First-principles data

3R-MoSSe
functional: PET-OMAD-S (machine-learned potential)
remark: doubtful: it includes the strain energy of another functional's geometry
formation enthalpy: -0.84 eV/atom

trigonal Al2AsP (space group P3m1)
functional: HSE06@PBE
calculated lowest direct band-gap energy E_dir: 2.684 eV

Cs2ZrF6 (space group P-3m1), (10-10) surface, 21.4 Å film
functional: PBE
calculated band gap: 6.72 eV

L11 NiCu (space group R-3m)
functional: vdW-DF-C09
mean Fermi speed: 3.485 10⁵ m/s

monoclinic B2NAs (space group Cm)
functional: SevenNet-0 (machine-learned potential)
remark: doubtful: it relaxed to a cell whose proportions differ from the given one's by over 8%
volume: 11.4 Å³ per atom

rhombohedral Al4C3 (space group R-3m), (11-20) surface, 8.3 Å film
functional: HSE06
E_vac − E_CBM: 3.54 eV

zinc-blende InSb (space group F-43m), neutral In vacancy, 32-atom cell, In-rich
functional: r2SCAN
formation enthalpy: 2.96 eV

trigonal GaSb (gallium antimonide) (space group P3m1), neutral Ga vacancy, 36-atom supercell
functional: PBE
average displacement of first-nearest-neighbor atoms away from the defect site: -0.260 angstrom
maximum host-atom displacement Δr_max: 0.356 angstrom

trigonal CaBe2As2 (space group P-3m1), (11-20) surface plane, 7.6 Å thick film
functional: PET-OMat-S+D3(BJ) (machine-learned potential)
E_surf: 0.98 J m-2

monoclinic W2Mo5 (space group C2/m)
functional: LDA
DOS near EF (about ±0.2 eV): 0.570 states/eV per atom

CrCl3 (chromium(III) chloride), 2D form
functional: r2SCAN
remark: doubtful
E_vac − E_CBM: 5.19 eV

orthorhombic Sr2CuO3 (distrontium cuprate) (space group Immm), (100) surface plane, 3.6 Å thick film
functional: PBEsol
remark: doubtful: it includes the strain energy of another functional's geometry
E_surf: 1.10 J m-2

rhombohedral B2NP (space group R3m), (11-20) surface plane, 7.2 Å thick film
functional: LDA
E_vac − E_CBM: 5.09 eV

tetragonal K4IBr2Cl (space group I4/mmm)
functional: PBEsol
directionally averaged hole effective mass (harmonic mean): 0.826 m_0
GH: 9.13 GPa
E_VRH: 23.37 GPa
max. Γ phonon freq. (computed cell): 137.3 cm⁻¹
νH: 0.280
polycrystalline P-wave velocity: 3.080 km/s

MnB (manganese monoboride), (001) surface slab, thickness of about 8 Å, with substitution of the outermost Mn by Cr
functional: r2SCAN
DOS near EF (about ±0.2 eV): 0.486 states/eV per atom
spin polarisation near the Fermi level: -7.52 %
highest spin magnetic moment among all atomic sites: 2.460 μ_B

monoclinic GeSi3 (space group C2/m), (001) surface plane, d_slab = 6.7 Å, hydrogen termination
functional: HSE06@PBE
calculated band gap: 2.45 eV

cubic Na2PtH6 (space group Fm-3m), Na-site Pb, 1 out of 8
functional: r2SCAN
remark: doubtful
net spin magnetisation per cell: 0.333 μ_B
highest spin magnetic moment among all atomic sites: 0.024 μ_B

Rh2Co4Ni (space group Imm2), (100) surface, 5.2 Å film
functional: PBE
DOS near EF (about ±0.2 eV): 1.288 states/eV per atom
spin polarisation near the Fermi level: -54.43 %
highest spin magnetic moment among all atomic sites: 1.976 μ_B

trigonal Ge5Sn (space group P3m1)
functional: SCAN
DOS near EF (about ±0.4 eV): 0.065 states/eV per atom

Ni2Cu (space group P-3m1), (11-20) surface, 6.3 Å film
functional: LDA
E_vac − EF: 4.49 eV

rhombohedral Ni2STe (space group R3m), 2D form, 2L
functional: PBE+D3(BJ)
remark: doubtful
E_vac − EF: 5.12 eV

hexagonal LiAg3 (space group P63/mmc), neutral native Li interstitial, Ag-rich chemical potentials, 24 atoms per supercell, biaxial ε∥ = +3% in (0001)
functional: PBEsol
formation enthalpy: 1.42 eV

chalcopyrite-type zinc silicon phosphide, (110) surface plane, 3.8 Å thick film
functional: LDA
remark: doubtful: it includes the strain energy of another functional's geometry
E_surf: 0.90 J m-2

hexagonal MoP (molybdenum phosphide) (space group P63/mmc), P-site C, 6.25% C doping
functional: PBEsol
cell parameter a: 3.187 angstrom
cell parameter along the c axis: 12.65 angstrom
average bond length at the dopant site (6 nearest neighbors): 2.288 angstrom
relative variation of the volume per atom: -1.613 %

rhombohedral NbW3S4Se4 (space group R3m), 2D form, 1 layer thick
functional: LDA
calculated band gap: 0.00 eV

monoclinic Pb3Sn2S2Se3 (space group Cm), Pb-site Sb (site 1 of 3), 1 out of 9
functional: PBEsol
cell parameter a: 7.243 angstrom
lattice constant b: 4.132 angstrom
cell parameter along the c axis: 17.67 angstrom
average bond length at the dopant site (6 nearest neighbors): 2.852 angstrom
relative variation of the volume per atom: -0.870 %

monoclinic HfTi2Nb3C6 (space group C2/m)
functional: MACE-MPA-0 (machine-learned potential)
formation enthalpy: -0.75 eV/atom

B2 CoAl (space group Pm-3m), (110) surface, 12.0 Å film
functional: PBE
E_vac − EF: 4.86 eV

trigonal WMoSSe3 (space group P3m1), neutral S antisite on the W site, 24-atom host supercell, chemical potentials taken from the elemental phases
functional: PBE+D3(BJ)
formation enthalpy: 5.50 eV

WS2, neutral S vacancy in a sheet, 36-atom cell
functional: LDA
ionization potential: 6.04 eV

rocksalt tin monophosphide (space group Fm-3m)
functional: PBEsol
cell parameter a: 5.515 angstrom
expt.: a = 5.536 Å (NaCl type, high-pressure phase quenched to ambient, powder X-ray diffraction)

SrGaAl, (11-20) surface slab, with a thickness of about 11 Å
functional: AM05
DOS near EF (about ±0.2 eV): 0.894 states/eV per atom